1. TlP5 in Pmc21: r2SCAN average volume of thallium atoms by Bader partitioning 31.5 Å³, average volume of phosphorus atoms by Bader partitioning 22.2 Å³
2. LuTiO3Br in C2/m: r2SCAN Ti quadrupolar coupling magnitude 20.3 MHz, highest zero-field quadrupole resonance frequency of the Ti nuclei 4.03 MHz, electric field gradient Vzz at Br 3.48 ×10²¹ V/m², Br quadrupolar asymmetry parameter ηQ 0.86, Br quadrupolar coupling magnitude 25.9 MHz, highest zero-field quadrupole resonance frequency of the Br nuclei 14.5 MHz
3. TaCoO4 in P2/c: r2SCAN+U elastic stiffness constant C44 105 GPa, elastic stiffness constant C55 126 GPa, elastic stiffness constant C66 112 GPa, elastic stiffness constant C15 -17.2 GPa, elastic stiffness constant C25 -42.0 GPa, elastic stiffness constant C35 -57.4 GPa
4. Mn2TaB4 in Immm: r2SCAN Mn spin moment magnitude (with SOC) 2.34 μ_B, total spin moment M_spin with spin–orbit coupling (SOC) 4.63 μB per formula unit
5. Hg2ZrMg in P4/mmm: r2SCAN heat of formation -0.25 eV per atom
6. PtRhSb6 in C2/m: r2SCAN+rVV10 nearest-neighbour Rh–Sb distance 2.62 angstrom, nearest-neighbour Pt–Sb distance 2.67 angstrom
7. SnCr4Nb in F-43m: r2SCAN net magnetic moment μ 0.00 μB/atom
8. TiNiF6 in R-3: r2SCAN+U effective mass of conduction electrons within the a–b plane 30 m_0, electron effective mass along [001] 38 m_0
9. NiSiAsP2 in Cm: r2SCAN CIE 1976 lightness 73, CIELAB a* -1, CIE b* 1, CIELAB chroma C* 1
10. C14H14CdCl2N2O4 in P-1: HSE06 calculated energy gap 3.87 eV
11. UAcSr2S6 in P21/c: r2SCAN+rVV10 net magnetic moment μ 0.00 μB/atom
12. YLaS3 in Pnma: r2SCAN+rVV10 bulk modulus divided by modulus of rigidity 2.38, longitudinal elastic wave velocity (vl) 5.11 km s⁻¹, shear-wave speed cs 2.65 km s⁻¹, Debye velocity 2.96 km s⁻¹, characteristic Debye temperature Θ 302 K, minimum lattice contribution to the thermal conductivity 0.68 W/(m K)